NaY2AgSe4 (space group P2/m), ε = -3% along [010], all other strain components zero by DFT-HSE06 => lowest optical phonon at the zone centre (negative if imaginary) 16.64 cm⁻¹
chalcopyrite copper aluminium disulphide by DFT-PBEsol => lowest optical phonon at the zone centre (negative if imaginary) 80.85 cm⁻¹, mean lattice thermal conductivity at 300 K 8.480 W/(m K), lattice thermal conductivity across the c axis at 300 K 8.191 W/(m K), lattice thermal conductivity along the c axis at 300 K 9.057 W/(m K), mean lattice thermal conductivity at 300 K with a single isotope of each element 8.512 W/(m K)
Sc2GaN3 (space group C2/m) by DFT-r2SCAN => lowest optical phonon at the zone centre (negative if imaginary) -41.68 cm⁻¹
NaRuF6 (space group R-3), +1% (0001) biaxial strain, out-of-plane dimension fixed by DFT-PBEsol (remark: doubtful: it relaxed to a cell whose proportions differ from the given one's by over 8%) => lowest optical phonon at the zone centre (negative if imaginary) 36.01 cm⁻¹
Pb2CdS2Se (space group P3m1) by PET-MAD-S 1.6 (machine-learned potential) => lowest optical phonon at the zone centre (negative if imaginary) 43.21 cm⁻¹
Ca2RuIrGaSi (space group Pmm2), under +2.25% shear between [010] and [100] by PET-MAD-S 1.6 (machine-learned potential) => lowest optical phonon at the zone centre (negative if imaginary) 123.8 cm⁻¹
Ba2Cd4P2SbAs (space group I4mm) by DFT-PBEsol => lowest optical phonon at the zone centre (negative if imaginary) 40.02 cm⁻¹
Zn4S2SeTe (space group Pm), ε = +1.6% along [100], all other strain components zero by DFT-PBEsol => lowest optical phonon at the zone centre (negative if imaginary) 47.81 cm⁻¹
TiCoSi (space group P4/nmm) by DFT-r2SCAN => lowest optical phonon at the zone centre (negative if imaginary) 172.2 cm⁻¹
NaCuGa2O4 (space group P-6m2) by DFT-HSE06 => lowest optical phonon at the zone centre (negative if imaginary) -143.7 cm⁻¹
NbRhCu4 (space group F-43m), under 9 GPa by HSE12 => lowest optical phonon at the zone centre (negative if imaginary) 94.43 cm⁻¹
InAu2Bi (space group Pmmn) by DFT-r2SCAN => lowest optical phonon at the zone centre (negative if imaginary) 25.02 cm⁻¹
lanthanum copper oxytelluride (space group P4/nmm) by HISS => lowest optical phonon at the zone centre (negative if imaginary) 49.16 cm⁻¹
BaCdSe2 (space group P63/mmc) by SG4 => lowest optical phonon at the zone centre (negative if imaginary) 41.19 cm⁻¹
Ca2IrH5 (space group I4mm) by vdW-DF-C09 => lowest optical phonon at the zone centre (negative if imaginary) 158.7 cm⁻¹
NiCuGa (space group Amm2) by DFT-r2SCAN => lowest optical phonon at the zone centre (negative if imaginary) 64.89 cm⁻¹
In3GaAs3Sb (space group Pmm2) by DFT (LDA) => lowest optical phonon at the zone centre (negative if imaginary) 39.71 cm⁻¹
Co2AlSi (space group P4/mmm) by DFT-HSE06 => lowest optical phonon at the zone centre (negative if imaginary) 216.4 cm⁻¹
MgPd5 (space group Cmmm), under 3 GPa by EAM (force field) => lowest optical phonon at the zone centre (negative if imaginary) 112.8 cm⁻¹
Zr2Ge (space group I4/mcm) by PET-OMat-S (machine-learned potential) => lowest optical phonon at the zone centre (negative if imaginary) 118.2 cm⁻¹
ScTi2PtN (space group I4/mcm) by DFT-PBEsol => lowest optical phonon at the zone centre (negative if imaginary) 70.04 cm⁻¹, resistivity from phonons at 300 K (in the basal plane) 48.85 μΩ cm, resistivity from phonons at 300 K (along c) 24.65 μΩ cm, electron-phonon coupling constant λ 0.206, electrons' mean free path at 300 K 7.155 nm
HfZr2N (space group C2), ε = +1% along [100], all other strain components zero by DFT-r2SCAN => lowest optical phonon at the zone centre (negative if imaginary) 91.17 cm⁻¹
HfSe (space group I4_1md), cell parameters taken from HfS by PET-OMat-S (machine-learned potential) => lowest optical phonon at the zone centre (negative if imaginary) 125.4 cm⁻¹
CsGeSbI6 (space group P312), under 3 GPa by DFT (LDA) => lowest optical phonon at the zone centre (negative if imaginary) -30.21 cm⁻¹